Simulation summary

CaCu2Co2AuGe2O12 (Pnnn, no. 48)
functional: HSE
formation enthalpy: -1.23 eV/atom

Ca3WInAs5 (Cm, no. 8)
functional: r²SCAN
formation enthalpy: -0.76 eV/atom

LiNiOF (Pmmn, no. 59)
functional: r²SCAN+U
formation enthalpy: -2.10 eV/atom

AlZr3N5 (Pnma)
functional: r²SCAN
formation enthalpy: -1.71 eV/atom

ZnFe2S4 (Ama2, no. 40)
functional: r²SCAN
formation enthalpy: -0.59 eV/atom

Ag3CuTeS (P4_332, no. 212)
functional: HSE06+D3
formation enthalpy: -0.09 eV/atom

LiFeGe (F-43m, no. 216)
functional: r²SCAN
formation enthalpy: 0.10 eV/atom

Ag2ZnCoS3 (P63/mmc)
functional: r²SCAN+rVV10
formation enthalpy: -0.16 eV/atom